Calculated properties

orthorhombic FeCoNi2 [Pmmm], (1 1 0) surface plane, d_slab = 4.0 Å / PET-OMat-S (machine-learned potential) / γ_surf 2.05 J/m^2